According to ωB97M-V//ωB97X-D3(BJ), electron-impact ion-pair formation from gas-phase TaOCl giving TaO⁺ and Cl⁻ (remark: not checked against measurements; a ground state's spin is unsure; spin-contaminated; lacks the spin-orbit correction) has a thermochemical onset at 0 K of 8.90 eV.
At the ωB97X-D3(BJ) level, the homogeneous gas reaction in which SiBr4 and Al(CH3)2Cl swap ligands to yield SiBr3Cl and Al(CH3)2Br shows a length of the new silicon–chlorine bond in the first reaction product of 2.02 angstrom, a Mayer bond order of the new Si-Cl bond in the first product of 1.26, a q_Hirshfeld(Si) in product 1 of 0.28 e, a length of the newly formed Al–Br bond in the second product of 2.27 angstrom, a Mayer bond order of the new Al-Br bond in the second product of 1.12 and an Al Hirshfeld charge (product 2) of 0.55 e.